Zr3VMo2Ge4 in Amm2, orthorhombic by DFT-r2SCAN → isotropic aggregate VS 3.474 km/s, θD from the mean sound velocity 446.7 K
BaCa2MgSe4 in Cmcm, orthorhombic, Br_Se (next to 4 Ca), 1 out of 16 by MS-PBEl (remark: doubtful: it includes the strain energy of another functional's geometry) → ΔE_sub 0.86 eV
Al8As3Sb5 in Pm, monoclinic, v_Al^0 (site 4 of 6), supercell size: 64 atoms by DFT-PBEsol (remark: doubtful) → cell spin magnetic moment 0.152 μ_B, maximum local spin moment 0.027 μ_B
Ti5Cu3Al2 in P3m1, trigonal, Al_Cu^0 (site 2 of 3), supercell size: 40 atoms by DFT-PBEsol → mean density of states in a window of roughly ±0.4 eV centred on EF 0.820 states/eV per atom
Ra2ZnBi2 in Ibam, orthorhombic by HISS → electron effective mass 0.51 m₀
Hf7TiC8 in P4/mmm, tetragonal by DFT-r2SCAN → cell parameter a 4.610 Å, cell length c 9.211 Å
SrAu2Sn2 in P21/m by DFT-PBEsol (remark: without LO-TO splitting) → ω_max(Γ) 172 cm-1
CaNiCN in P4/nmm, tetragonal, O_N, 1 out of 8 by DFT-r2SCAN → mean density of states in a window of roughly ±0.4 eV centred on EF 0.297 states/eV per atom
Ta5Te2, Nb substituting for Ta (next to 13 Ta and 1 Te) in a sheet, 1 in 20 by MS0 → work function Φ 3.85 eV
CsRbTe3 in Cmc21 by DFT-HSE06 → cell parameter a 8.730 Å, unit cell dimension b 11.94 Å, cell length c 8.632 Å, ρ 4.440 g cm⁻³, mean NN distance 3.183 Å, shortest nearest-neighbor distance 2.769 Å
La2Sc3 (11-20) in R-3m, rhombohedral, film thickness 3.4 Å by DFT-r2SCAN → mean NN distance 3.249 Å, separation of the film's two opposite outermost atomic planes 2.330 Å, shortest nearest-neighbor distance 3.072 Å
MgIn6Sn2 (11-20) in P-3m1, trigonal, film thickness 10.3 Å by DFT-HSE06 → computed band gap 0.00 eV
MgSc2Br6 in C2/m, monoclinic, Sc_i^0, supercell size: 27 atoms by DFT (LDA) → mean density of states in a window of roughly ±0.4 eV centred on EF 0.521 states/eV per atom
Sc2Au2Zn3 in C2/m, monoclinic by PET-OMAD-S (machine-learned potential) → Voigt–Reuss–Hill shear modulus 39.98 GPa, VRH Young's modulus 106.4 GPa, Poisson's ratio νH in the Hill approximation 0.330, longitudinal wave speed cL in a polycrystal 4.096 km/s, isotropic aggregate VS 2.063 km/s, θD from the mean sound velocity 267.0 K
Ca5Ag2Al in Fmmm, orthorhombic, Si_Al, 1 out of 4 by vdW-DF-cx → mean density of states in a window of roughly ±0.4 eV centred on EF 0.683 states/eV per atom
NaCuMnSe2 in Cm, monoclinic, Se_Cu^0, supercell size: 30 atoms by DFT-PBEsol → cell spin magnetic moment 1 μ_B, maximum local spin moment 3.944 μ_B